First-principles data

Calculations on RbHgCl₃ (Pm3̄m) with GGA-PBE yield a compression modulus of 29 GPa.